Simulation summary

According to rev-vdW-DF2, the Si_Cu defect 1.0 Å beneath the Al-terminated (001) surface of θ-CuAl<sub>2</sub> (remark: this method missed its lab check on pure metals; reference state: run without spin, though it may be magnetic) has an energy change on moving the impurity to this site from an equivalent site 3.5 Å below the surface of -0.28 eV.
According to DD-PBE0 on r2SCAN+rVV10 geometries, a (111)-oriented SrTiO<sub>3</sub>/LaScO<sub>3</sub> perovskite superlattice (bilayer period of 3 + 1 cation planes, mechanically free, symmetry P1) (remark: not checked against measurements; its symmetry isn't settled) has a calculated energy band gap of 4.17 eV.
At the ωB97X-D3(BJ) level, gaseous SiClF3 shows a molecular dipole moment of 0.63 D.
According to r2SCAN, an O atom (bonded to 3 In and 1 Zn at 1.99 to 2.21 Å) in non-crystalline In-Zn oxide of metal composition In:Zn = 2:1 (defect-free, melt-quenched sample 1) (remark: such values missed their lab check; a learned potential made the glass) has a ¹⁷O quadrupole coupling C_Q (eQV_zz/h) of 1.75 MHz and a quadrupole asymmetry parameter η of 0.71.
At the HISS level, F on O's site in amorphous In-Ga-Zn oxide (In:Ga:Zn = 1:3:2) (at an O site originally bonded to Ga at 1.85 Å, Ga at 1.87 Å, Ga at 1.89 Å, Fermi level at the conduction band minimum, against ½F2 and ½O2) (remark: a learned potential made the glass; not checked against measurements; one site in one model) shows a ΔE<sub>f</sub> (charge +1) of 1.61 eV.
At the harmonic transition-state theory on RPBE//rev-vdW-DF2 level, the reaction CH3CH2OH* + F* → CH3CH2O* + HF* on Ru(0001) (remark: a lower minimum lies just before the saddle) shows a log10 of the forward rate constant in s⁻¹ at 200 °C, per site at unit coverages of 11.6, a log10 of the forward rate constant in s⁻¹ at 300 °C, per site at unit coverages of 11.9 and a log10 of the forward rate constant in s⁻¹ at 400 °C, per site at unit coverages of 12.0.
At the PBEsol level, oxygen-deficient Hf<sub>0.25</sub>Zr<sub>0.75</sub>O<sub>2</sub> in the antipolar Pbca phase, with 1.56% of oxygen sites empty and no charge compensation (fully relaxed Zr<sub>24</sub>Hf<sub>8</sub>O<sub>63</sub> supercell, one special quasi-random structure) (remark: not checked against measurements) shows a shortest axis of the pseudocubic unit cell of 5.015 Å, an intermediate pseudocubic lattice parameter of 5.055 Å and a longest pseudocubic lattice parameter of 5.241 Å.
At the PBEsol + Landauer transport level, F at the symmetric Σ11 (113)[1-10] tilt GB in face-centered cubic Ir (substitutional (Ir replaced), solute loading 8.16 atoms per nm²) (remark: the same calculation in r2SCAN missed its lab check on pure metals' clean boundaries; the solute changed the boundary's structure) shows a solute-induced increase in specific grain boundary resistance of 0.521 fΩ m², a RA of 0.802 fΩ m², a mean electron reflectivity of 62.2 % and a conductance per area from the Landauer formula of 0.7756 ×10¹⁵ S/m².
At the HSE06 at r2SCAN's lattice level, the complex formed by an O vacancy and H in an interstitial position in HfO<sub>2</sub> in Pca2<sub>1</sub> (charge +1, at a 3-fold site of O, C1 symmetry, local vibrational mode: the highest of 3) (remark: the H fills the vacancy) shows an ω<sub>harm</sub> of 1308 cm⁻¹.
According to transition-state theory on ωB97M-V//r2SCAN+rVV10, the reaction O-H* + Hf(NMe2)4 → O-Hf(NMe2)3* + HNMe2 (Hf(NMe2)4 = tetrakis(dimethylamido)hafnium) on hydroxylated monoclinic ZrO2(-111), with 4.5 bridging OH per nm² (1.33 nm² cell, gas at 10 Pa) (remark: r2SCAN+rVV10 missed its lab check on sticking probabilities; includes a rearrangement of the surface) has an Arrhenius activation energy of the surface reaction starting from the adsorbed state at 250 °C of 0.56 eV and a log10 k<sub>fwd</sub> (k<sub>fwd</sub> in s⁻¹, adsorbed reactant) at 250 °C of 7.9.
According to r2SCAN+rVV10 with HSE06 band edges, Sn at the Te position in tellurantimony (Sb<sub>2</sub>Te<sub>3</sub>) (Wyckoff position 6c, coordinated by 3 Sb at an average distance of 3.00 Å) (remark: a lower state may be missing; a further charge may be stable; this method missed its lab check) has a highest stable charge q of 0.00 e and a lowest charge state that is stable of -2 e.
At the ωB97X-D3(BJ) level, gaseous TaCl5(AsH3)⁻ (doublet, anion of: (arsine)pentachlorotantalum) shows a net atomic charge of tantalum in the Hirshfeld scheme of 0.32 e, a minimum Hirshfeld charge on a single Cl atom of -0.34 e, a most positive chlorine Hirshfeld atomic charge of -0.24 e, a Hirshfeld charge on the arsine ligand of 0.12 e, a Hirshfeld spin population ρ<sub>spin</sub>(Ta) of 0.74 and a lowest Hirshfeld spin population on a single Cl atom of 0.00.
At the r2SCAN level, amorphous SiOCN with 11% H and one added Ru atom (charge 0 e, most stable site in each amorphous cell, cell-averaged) (remark: this method missed its lab check; the glass is a bond-switching model) shows a shortest Ru–X distance (X = any atom) of 1.88 Å.
At the PBE0-D3(BJ) level, the gas-phase reaction Li(dmp) → Li + dmp (dmp: 3-dimethylaminopropyl) (remark: not checked against measurements) shows a DH_298 (bond dissociation enthalpy) of 222.5 kJ mol⁻¹ and a reaction entropy at 298 K and 1 bar of 139 J/(mol K).
According to HSE06 (relaxed in HSE06), interstitial H in amorphous InGaZnO4 of low density (4.75 g/cm³) (mean over samples, Fermi level at the conduction band minimum, against ½H2) (remark: a learned potential made the glass; not checked against measurements) has a ΔE<sub>f</sub> of the most stable configuration among the sites, q = +1 of -0.96 eV and a formation energy of the charge -1 defect at its most stable site, with only hydrides counted in the -1 state of 0.09 eV.
According to ωB97M-V//ωB97X-D3(BJ), the gas-phase dissociation SnCl2(NEt2)⁻ → SnCl2 + NEt2⁻ (remark: not checked against measurements) has an E<sub>diss</sub> at 0 K of 3.45 eV.